Sc3Zr [P-6m2, hexagonal] by r2SCAN meta-GGA => mean Bader charge (Sc) 0.49 e, mean Bader charge (Zr) -1.27 e
BiInO4 [Cmmm, orthorhombic] by r2SCAN meta-GGA => mean Bader charge (Bi) 2.63 e, mean Bader charge (In) 2.04 e, mean Bader charge (O) -1.17 e
Ba2SnGe2 [Cmmm, orthorhombic] by r2SCAN meta-GGA => mean Bader charge (Ba) 1.20 e, mean Bader charge (Sn) -0.84 e, mean Bader charge (Ge) -0.78 e
Tl3CrSe3 [P21/m] by r2SCAN+rVV10 => mean Bader charge (Tl) 0.46 e, mean Bader charge (Cr) 1.27 e, mean Bader charge (Se) -0.89 e
Mg5Pt2Ga5 [C2/m, monoclinic] by r2SCAN meta-GGA => mean Bader charge (Mg) 1.56 e, mean Bader charge (Pt) -2.16 e, mean Bader charge (Ga) -0.70 e
NiAl4 [C2/c, monoclinic] by r2SCAN meta-GGA => mean Bader charge (Ni) -3.71 e, mean Bader charge (Al) 0.93 e
C12H22Cl2CoN2O12 [P-1, triclinic] by r2SCAN+U+rVV10 => mean Bader charge (N) -1.32 e, mean Bader charge (H) 0.49 e, mean Bader charge (Co) 1.49 e, mean Bader charge (C) 0.50 e, mean Bader charge (O) -1.27 e, mean Bader charge (Cl) -0.21 e
IrPd4Pt15 [P4/mmm, tetragonal] by r2SCAN meta-GGA => mean Bader charge (Ir) 0.19 e, mean Bader charge (Pd) 0.18 e, mean Bader charge (Pt) -0.06 e